HfO2 in Pca21, Ta on Hf's site, net spin 2 μB at charge -1 and 1 μB at charge -2 by DD-r²SCAN (remark: one charge is never the lowest (negative U); such values missed their lab check) -> relaxation energy in charge state -1, from the equilibrium geometry of charge state -2 1.86 eV, Huang–Rhys factor in charge state -1, starting from the geometry of charge state -2 75, effective phonon energy at charge -1, -1/-2 configuration coordinate 22 meV, effective phonon energy at charge -2, -1/-2 configuration coordinate 23 meV, photoluminescence linewidth at 0 K for recombination of a valence-band hole with the defect in charge state -2 0.47 eV
beta-Si3N4 in P63/m, interstitial Ti, net spin 2 μB at charge 0 and 1 μB at charge -1, in a metastable form at charge -1 by DD-r²SCAN (remark: one charge is never the lowest (negative U); such values missed their lab check) -> relaxation energy in charge state 0, from the equilibrium geometry of charge state -1 0.66 eV, Huang–Rhys factor in charge state 0, starting from the geometry of charge state -1 13, effective phonon energy at charge 0, 0/-1 configuration coordinate 42 meV, relaxation energy in charge state -1, from the equilibrium geometry of charge state 0 0.59 eV, Huang–Rhys factor in charge state -1, starting from the geometry of charge state 0 12, effective phonon energy at charge -1, 0/-1 configuration coordinate 38 meV
alpha-quartz silicon dioxide in P3221, S(O)–V(O) center, spin magnetic moments of 1 and 0 μB in charge states -1 and -2, respectively, metastable in charge state -2 by HSE06 hybrid DFT (remark: the same atoms are lower as another defect; one charge would lose its carrier to a band; such values missed their lab check) -> relaxation energy in charge state -1, from the equilibrium geometry of charge state -2 2.10 eV, Huang–Rhys factor in charge state -1, starting from the geometry of charge state -2 58, effective phonon energy at charge -1, -1/-2 configuration coordinate 32 meV, relaxation energy in charge state -2, from the equilibrium geometry of charge state -1 1.46 eV, Huang–Rhys factor in charge state -2, starting from the geometry of charge state -1 31, effective phonon energy at charge -2, -1/-2 configuration coordinate 40 meV